Simulation summary

Within DFT-r2SCAN, Cl at the Σ9 symmetric tilt boundary with GB plane (114) and tilt axis [1-10] in bcc W (substituting on the most open W site, one solute atom per 0.85 nm²) (remark: this method missed its lab check; the solute relaxes over 1 Å off that site) is found to have a segregation energy from a substitutional site in bulk W (negative if bound) of -2.47 eV.

Within DFT-HSE06, Sn on Zn's site with added H near the interface of amorphous Al2O3 on ZnO(11-20) (2.3 Å into the ZnO from interface 1) (remark: one site in one model; not checked against measurements) is found to have a binding energy (positive if bound) relative to interstitial H 5.5 Å into the ZnO (Fermi level at the VBM of ZnO) of 0.30 eV, a binding energy (positive if bound) relative to interstitial H 5.5 Å into the ZnO (Fermi level at mid-gap of ZnO) of 0.30 eV and a binding energy (positive if bound) relative to interstitial H 5.5 Å into the ZnO (Fermi level at the CBM of ZnO) of 0.69 eV.

Within HSE06 on r2SCAN geometries, an O atom (bonded to 4 In; 3.79 Å from the defect) at interstitial H (charge +1; as a hydroxyl; nearest metals In at 2.5 Å, In at 2.6 Å, In at 2.7 Å, In at 2.7 Å and Ga at 3.2 Å) in amorphous In-Ga mixed oxide with a molar In-to-Ga ratio of 2:1 (remark: such values missed their lab check; a learned potential made the glass) is found to have a quadrupole coupling C_Q of ¹⁷O of 2.22 MHz.

The band of the antisymmetric Ga-N stretch of N bonded to three Ga and Hf (mixed with the skeletal bend at Ga bonded to four N; the 3rd highest in wavenumber of 3 such; 3 modes per cell) at the reacting site after the step Hf(NMe2)4 → Hf(NMe2)3* + NMe2* on bare GaN(10-10) (1.0 nm² cell) was studied in r2SCAN+rVV10 (remark: the product may have lower forms), where its harmonic wavenumber of the band's lowest mode equals 487 cm-1, its harmonic wavenumber of the band's highest mode equals 499 cm-1, its harmonic wavenumber (as seen by a field normal to the surface) equals 490 cm-1 and its harmonic wavenumber (as seen by a field parallel to the surface) equals 496 cm-1.